When an O vacancy near the interface of amorphous Y2O3 on amorphous SiO2 (4.3 Å into the amorphous SiO2 from interface 1, at a site bonded to 2 Si) is calculated with HSE06 (remark: one site in one model; a metastable level; this method missed its lab check), the (+1/0) charge transition level above the VBM of amorphous Y2O3 is 0.50 eV, the Ec − E(+1/0), amorphous Y2O3 is 4.65 eV, the (+1/0) charge transition level above the VBM of amorphous SiO2 is 1.92 eV and the Ec − E(+1/0), amorphous SiO2 is 5.55 eV.